compound	symmetry	theory	remark	excess enthalpy over a mechanical mixture of P$\bar{4}$m2 Ti$_{2}$RuRhCo$_{2}$Al$_{2}$ and P$\bar{4}$m2 Ta$_{2}$RuRhCo$_{2}$Al$_{2}$ [meV atom⁻¹]
TaTi$_{3}$Ru$_{2}$Rh$_{2}$Co$_{4}$Al$_{4}$	Fmm2, #42	r2SCAN	doubtful: it includes the strain energy of another functional's geometry	38.34